optB88-vdW run on TaMo3S7Te (space group P3m1), neutral Mo vacancy (site 1 of 3), 36-atom cell, from the pure elements (remark: doubtful: it includes the strain energy of another functional's geometry) finished: formation energy = 3.35 eV
MACE-MPA-0 (machine-learned potential) run on NaSr₃RuO₆ (space group #167), neutral interstitial Cu (Cuᵢ), 44 atoms per supercell, pure elements as reference (remark: not the ground state) finished: formation energy = 2.06 eV